Compound	Symmetry	Case	Theory	Result
Ge7Se6Te	C2/m	-	PET-OMat-S (machine-learned potential)	minimum optical phonon frequency ω_min at the Γ point (imaginary modes negative) -103.0 1/cm
Lu2Pt5Si2	P4/mmm	-	PET-OMat-S (machine-learned potential)	minimum optical phonon frequency ω_min at the Γ point (imaginary modes negative) 66.39 1/cm
YZrNO2	I212121	-	SevenNet-0 (machine-learned potential)	minimum optical phonon frequency ω_min at the Γ point (imaginary modes negative) -51.22 1/cm
SrLiTeF	P4/nmm	-	PBEsol+D3	minimum optical phonon frequency ω_min at the Γ point (imaginary modes negative) 77.94 1/cm
Cs4Au2SbP	Amm2	-	GGA-PBEsol	minimum optical phonon frequency ω_min at the Γ point (imaginary modes negative) 27.68 1/cm
Pd4Au5	C2/m	-	EAM (force field)	minimum optical phonon frequency ω_min at the Γ point (imaginary modes negative) 52.82 1/cm
SrPdCl6	R-3	-	SevenNet-l3i5 (machine-learned potential)	minimum optical phonon frequency ω_min at the Γ point (imaginary modes negative) 59.92 1/cm
CaMg2Au2	I4/mmm	-	vdW-DF-C09	minimum optical phonon frequency ω_min at the Γ point (imaginary modes negative) 71.66 1/cm
TlNa2Bi	Pmmn	-	SG4	minimum optical phonon frequency ω_min at the Γ point (imaginary modes negative) 33.68 1/cm
Fe2PtNi9	Cmmm	-	EAM (force field)	minimum optical phonon frequency ω_min at the Γ point (imaginary modes negative) 69.10 1/cm
Ag6SbPS6	R3	-	PET-OMAD-S (machine-learned potential)	minimum optical phonon frequency ω_min at the Γ point (imaginary modes negative) 19.40 1/cm
MgSe2	Pa-3	on the lattice of MgTe2	GGA-PBEsol	minimum optical phonon frequency ω_min at the Γ point (imaginary modes negative) 61.68 1/cm; one-third of the trace of the high-frequency dielectric tensor 7.074; n_avg (long-wavelength limit, mean over directions) 2.660; ne − no 0.000
Si3As4	P-43m	-4.5% uniaxial strain along [111]	PET-MAD-S 1.6 (machine-learned potential)	minimum optical phonon frequency ω_min at the Γ point (imaginary modes negative) 96.63 1/cm
YLuBi2	P4/mmm	on the lattice of YUBi2	r2SCAN meta-GGA	minimum optical phonon frequency ω_min at the Γ point (imaginary modes negative) 45.10 1/cm
BaMg2Si2O7	C2/c	+1% uniaxial strain along [100]	r2SCAN meta-GGA	minimum optical phonon frequency ω_min at the Γ point (imaginary modes negative) 55.01 1/cm; one-third of the trace of the high-frequency dielectric tensor 2.736; n_avg (long-wavelength limit, mean over directions) 1.654
Ca2Pt2Li	Immm	-	PET-OMat-S (machine-learned potential)	minimum optical phonon frequency ω_min at the Γ point (imaginary modes negative) 88.68 1/cm